crystal, symmetry, case, functional, result, experiment
CaLa2Pt2, P4/mbm, "Va_Pt (q = 0) center, 30-atom cell", PBEsol, DOS within ~0.4 eV of E_F 0.861 states/eV per atom, -
Rh3Sn4, R-3m, "Co_Rh center (next to 2 Rh and 6 Sn), 1 in 12", HSE12s, DOS within ~0.4 eV of E_F 0.353 states/eV per atom, -
A15 Nb3Sn, Pm-3n, "Sb substituting for Sn, 1 in 8", HISS, DOS within ~0.4 eV of E_F 0.883 states/eV per atom, -
chalcopyrite AgAlS2, I-42d, -, G0W0+BSE, n at 589 nm including e–h interaction 2.493, refractive index 2.3 (chalcopyrite)